LDA predicts that molybdenum has a D(E) averaged from about 0.4 eV below to about 0.4 eV above EF of 0.664 states/eV per atom.

LDA (VWN) predicts that 1T'-molybdenum ditelluride has a D(E) averaged from about 0.4 eV below to about 0.4 eV above EF of 0.373 states/eV per atom.

PBE predicts that ZrTi5N6 (C2/m) has a D(E) averaged from about 0.4 eV below to about 0.4 eV above EF of 0.430 states/eV per atom.

WC predicts that Hf replacing Lu in lutetium nitride (I4/mmm) (25% Hf doping, -0.8% biaxial strain in the (001) plane) (remark: doubtful) has a D(E) averaged from about 0.4 eV below to about 0.4 eV above EF of 0.138 states/eV per atom.

r2SCAN predicts that TaB (Cmcm) has a D(E) averaged from about 0.4 eV below to about 0.4 eV above EF of 0.192 states/eV per atom.

PBE predicts that Se replacing Sb (next to 3 B and 1 Ga) in GaBSb2 (R3m) (1 of 14 replaced) has a D(E) averaged from about 0.4 eV below to about 0.4 eV above EF of 0.152 states/eV per atom.

PBEsol predicts that Al replacing Fe (site 5 of 6) in Fe3CoPdNi (P4mm) (x_Al = 8.33%) has a D(E) averaged from about 0.4 eV below to about 0.4 eV above EF of 0.906 states/eV per atom, a spin polarisation in the vicinity of the Fermi level of -54.99 %, a net spin magnetisation per cell of 39.19 μB and a largest local spin magnetic moment μ_spin of 2.876 μB.

optB88-vdW gives Zr4CN3 (Pm-3m) a D(E) averaged from about 0.4 eV below to about 0.4 eV above EF of 0.289 states/eV per atom.

PBEsol gives N substituting for C in rock-salt ZrC (Fm-3m) (1 in 16) a D(E) averaged from about 0.4 eV below to about 0.4 eV above EF of 0.165 states/eV per atom.

PBE predicts that N replacing C (site 1 of 2) in ordered Si3.5Ge1.5C2 (Imm2) (x_N = 25%) has a D(E) averaged from about 0.4 eV below to about 0.4 eV above EF of 0.215 states/eV per atom.

PW91 predicts that W3GeSi5 (Fmm2) has a D(E) averaged from about 0.4 eV below to about 0.4 eV above EF of 0.148 states/eV per atom.

PBEsol predicts that Sc2CO (R-3m) has a D(E) averaged from about 0.4 eV below to about 0.4 eV above EF of 0.143 states/eV per atom.

r2SCAN gives GaTa4Se8 (F-43m) (remark: doubtful) a D(E) averaged from about 0.4 eV below to about 0.4 eV above EF of 0.385 states/eV per atom.

PBE gives WMo2 (P-3m1) a D(E) averaged from about 0.4 eV below to about 0.4 eV above EF of 0.581 states/eV per atom.

PBEsol gives Bi replacing Sn in a sheet of SnPtSe4 (x_Bi = 25%) a D(E) averaged from about 0.4 eV below to about 0.4 eV above EF of 0.162 states/eV per atom.

r2SCAN predicts that Fe2Co21B6 (Fm-3m) has a D(E) averaged from about 0.4 eV below to about 0.4 eV above EF of 0.945 states/eV per atom, a spin polarisation in the vicinity of the Fermi level of -62.88 % and a largest local spin magnetic moment μ_spin of 3.141 μB.

LDA predicts that Al replacing Si (next to 4 Si) in ordered Si0.5Ge0.375Sn0.125 (P3m1) (x_Al = 25%) has a D(E) averaged from about 0.4 eV below to about 0.4 eV above EF of 0.234 states/eV per atom.

PBE predicts that C replacing As (4-fold site) in RbCd4As3 (R-3m) (x_C = 16.7%) (remark: doubtful) has a D(E) averaged from about 0.4 eV below to about 0.4 eV above EF of 0.212 states/eV per atom.

PBE+D3(BJ) predicts that Bi replacing Te (site 2 of 4) in MoSTe (Pm) (x_Bi = 25%) has a D(E) averaged from about 0.4 eV below to about 0.4 eV above EF of 0.469 states/eV per atom.

LDA predicts that a neutral vacancy on the S sublattice in orthorhombic palladium disulfide (Pbca) (24-atom simulation cell) has a D(E) averaged from about 0.4 eV below to about 0.4 eV above EF of 0.291 states/eV per atom.

LAK gives F substituting for H in fluorite-type NbH2 (Fm-3m) (1 in 16) a D(E) averaged from about 0.4 eV below to about 0.4 eV above EF of 0.292 states/eV per atom.

PBE gives TaTiAl8 (P2/m) a D(E) averaged from about 0.4 eV below to about 0.4 eV above EF of 0.549 states/eV per atom, a shear modulus (VRH average) of 43.11 GPa, a Hill-averaged Young's modulus of 112.8 GPa, an ω_max(Γ) of the simulation cell of 351.4 cm^-1 and a TiAl4–TaAl4 mixing energy (R-3m endmembers as reference) of -2.940 meV atom⁻¹.

PBE predicts that Ni6CuInAu4 (Pmm2) has a D(E) averaged from about 0.4 eV below to about 0.4 eV above EF of 0.874 states/eV per atom.

PBEsol predicts that marcasite FeTe2 (Pnnm) has a D(E) averaged from about 0.4 eV below to about 0.4 eV above EF of 0.280 states/eV per atom.